Calculated properties

Formula	Space group	experiment	Theory	Remark	Result
MnO	F-43m	MnO (manganosite, Fm-3m): band gap 3.6 eV	HSE06	doubtful	calculated band gap 0.3 eV
hexagonal AlRuMg$_2$	P6$_3$/mmc	-	GGA-PBEsol	-	lowest optical phonon at the zone centre (negative if imaginary) 93.66 cm⁻¹